Computed values

Q: What does PBE give for anatase HfO<sub>2</sub> (remark: without LO-TO splitting)?
A: The highest zone-center phonon frequency is 639 cm⁻¹.
As measured, HfO2 (monoclinic, P21/c) has a highest zone-centre phonon of 774 cm⁻¹ (highest Raman-active mode, Raman spectroscopy).